Simulation summary

Within SCAN, delafossite AgInO2 in R-3m (remark: doubtful) is found to have a harmonic average of the effective mass of holes over crystal directions of 0.893 m_0.
defect chalcopyrite Ga2Te4Zn was studied in PBE+D4, where its harmonic average of the effective mass of holes over crystal directions equals 0.207 m_0.
AgCl4Li3 in Pm-3m was studied in r²SCAN+D3(BJ), where its harmonic average of the effective mass of holes over crystal directions equals 0.574 m_0 and its E_mix (ref. AgCl and LiCl, both Fm-3m) equals 42.31 meV per atom.
Within PBE+D3, antifluorite Rb2Se in Fm-3m (remark: doubtful) is found to have a harmonic average of the effective mass of holes over crystal directions of 2.380 m_0.
Be2CaSb2 in P-3m1 was studied in WC (remark: doubtful: the gap is so narrow that the bands may be inverted), where its harmonic average of the effective mass of holes over crystal directions equals 0.178 m_0.
Within LDA (VWN), antifluorite Li2Te (+1.2% uniaxial strain along [111]) is found to have a harmonic average of the effective mass of holes over crystal directions of 0.453 m_0.
Within r²SCAN, ScGaN2 in P3m1 (+1% biaxial strain in the (0001) plane) (remark: doubtful) is found to have a harmonic average of the effective mass of holes over crystal directions of 1.487 m_0.
Within GGA-PBE, GaN2Y in P-4m2 (-1% biaxial strain in the (001) plane) is found to have a harmonic average of the effective mass of holes over crystal directions of 1.429 m_0, a strain energy of 1.338 meV per atom and a direction-averaged in-plane stress σ_ip (positive for tension) of -1.361 GPa.
K2PdF4 in P4/mmm was studied in rev-vdW-DF2 (remark: doubtful), where its harmonic average of the effective mass of holes over crystal directions equals 1.519 m_0.
B2AsSb in R3m (-1.5% uniaxial strain along [0001]) was studied in GGA-PBEsol, where its harmonic average of the effective mass of holes over crystal directions equals 0.221 m_0, its modulus of rigidity (Hill average) equals 102.6 GPa, its E_Hill equals 241.5 GPa, its C11 equals 264.0 GPa and its C12 equals 53.60 GPa.
Within PBEsol+D3(BJ), zinc-blende InP in F-43m (at 4 GPa) is found to have a harmonic average of the effective mass of holes over crystal directions of 0.162 m_0. In the lab, InP (zincblende, F-43m) at ambient pressure shows a hole mass of 0.6 m_e.
Within DFT-LDA, 2H-S2Sn in P-3m1 (+1.5% biaxial strain in the (0001) plane) is found to have a harmonic average of the effective mass of holes over crystal directions of 0.382 m_0, a strain energy of 4.449 meV per atom and a direction-averaged in-plane stress σ_ip (positive for tension) of 2.140 GPa.
rhombohedral Al4C3 in R-3m (at 20 GPa) was studied in GGA-PBEsol, where its harmonic average of the effective mass of holes over crystal directions equals 0.823 m_0, its modulus of rigidity (Hill average) equals 129.3 GPa, its E_Hill equals 328.6 GPa, its C11 equals 432.1 GPa and its C12 equals 197.3 GPa.
zinc-blende CdTe in F-43m (+1.5% biaxial strain in the (001) plane) was studied in PBE+D3(BJ), where its harmonic average of the effective mass of holes over crystal directions equals 0.148 m_0. Experimentally, unstrained CdTe (F-43m) has a hole mass of 0.72 m_e.
Within GLLB-SC, rock-salt CaS in Fm-3m (+2.4% uniaxial strain along [001], other dimensions held) is found to have a harmonic average of the effective mass of holes over crystal directions of 0.606 m_0.
BN in Fmm2 was studied in rev-vdW-DF2, where its harmonic average of the effective mass of holes over crystal directions equals 0.925 m_0.